DFT results

rhombohedral Ba2CuAl [R3m] / r2SCAN meta-GGA / formation enthalpy -0.1 eV/atom
orthorhombic MgZnPtO4 [Imma] / DFT (PBEsol) / electron effective mass 0.47 m₀
NaBTiO4 [I-4] / DFT (PBEsol) (remark: doubtful) / electron effective mass 4.71 m₀
trigonal PtPd2 [P-3m1], +2% biaxial strain in the (0001) plane / EAM (force field) (remark: without LO-TO splitting) / highest phonon wavenumber at q = 0 (without LO–TO splitting) 195 cm-1
orthorhombic La2AuAg3 [Pmm2], at 1 GPa / HSE06 hybrid DFT / lowest Γ-point phonon frequency excluding acoustic modes (imaginary reported as negative) 51.27 cm-1
cubic Au7Ge [Fm-3m] / HSE06 hybrid DFT / mean atomic volume 18 A^3/atom
triclinic WVZrSnS8 [P-1] / HSE06 hybrid DFT / calculated E_gap 0.0 eV
tetragonal Ta2Hf2GeSi [P4mm] / optB88-vdW / density of states N(E) averaged over approximately EF ± 0.2 eV 0.631 states/eV per atom
PbTiTeO6 [P312] / r2SCAN meta-GGA / hole effective mass mh* harmonically averaged over directions 0.668 m₀
cubic Ca3AlO [Pm-3m], -0.5% uniaxial strain along [110] / r2SCAN meta-GGA (remark: doubtful: the k-mesh, or the interpolation on it, may be too coarse) / crystal density 2.421 g/cc / minimum distance from O to its nearest neighbors 2.406 angstrom / first-shell O bond distance (max.) 2.418 angstrom / mean lateral strain ε_lat 0.106 %
monoclinic Ca2YLuCo4Ge4 [C2/m] / DFT (PBEsol) (remark: doubtful: the cell and its end members may not have kept one structure) / CaYCo2Ge2–CaLuCo2Ge2 mixing energy (P-3m1 endmembers as reference) 5.273 meV/atom
tetragonal TiWRu4Al2 [P4/mmm] / HSE06 hybrid DFT / mean atomic volume 14 A^3/atom
BaCdSn [Cmcm] / DFT (PBEsol) / mean atomic volume 33 A^3/atom
rhombohedral CsBrCl2 (cesium bromodichloride) [R-3m] / vdW-DF2 / hole effective mass mh* harmonically averaged over directions 2.287 m₀ / Hill-averaged shear modulus GH 6.70 GPa / E_Hill 17.45 GPa / elastic constant C11 25.19 GPa / elastic constant C12 10.86 GPa
rhombohedral Pt3Si2 [R-3m] / HSE06 hybrid DFT / density of states N(E) averaged over approximately EF ± 0.2 eV 0.412 states/eV per atom
tetragonal CdZnGe2Bi4 [I-4], -1.5% biaxial strain in the (001) plane / r2SCAN meta-GGA / density of states N(E) averaged over approximately EF ± 0.2 eV 0.083 states/eV per atom / strain energy Es 2.403 meV/atom / mean in-plane stress σ∥ (positive = tensile) -0.786 GPa
cubic Zr3NbN4 [Pm-3m] / DFT-LDA / density of states N(E) averaged over approximately EF ± 0.2 eV 0.390 states/eV per atom
rhombohedral Rb3AuC4N4 [R3c] / DFT (PBEsol) / formation enthalpy -0.1 eV/atom
K2Pb2S3 [C2/m] / PET-OMAD-S (machine-learned potential) / Hill-averaged shear modulus GH 9.58 GPa / E_Hill 24.47 GPa / Hill-averaged Poisson ratio 0.278 / longitudinal wave speed cL in a polycrystal 2.672 km/s / shear sound speed (polycrystalline) 1.483 km/s / elastic-constant Debye temperature TD 154.8 K
orthorhombic Zr2AuCu [Cmmm] / HSE03 / density of states N(E) averaged over approximately EF ± 0.2 eV 0.864 states/eV per atom / mean Fermi speed 5.328 10⁵ m/s
cubic LaAgZn2 [Fm-3m] / r2SCAN meta-GGA / formation enthalpy -0.3 eV/atom
GaAl2P3 [Immm] / DFT (PBEsol) / mean atomic volume 16 A^3/atom
tetragonal ZrGeSb [P4/nmm], -1% uniaxial strain along [001] / HISS (remark: without LO-TO splitting) / highest phonon wavenumber at q = 0 (without LO–TO splitting) 230 cm-1
monoclinic MgCu2InGaS5 [Cm] / DFT (PBEsol) / mean atomic volume 20 A^3/atom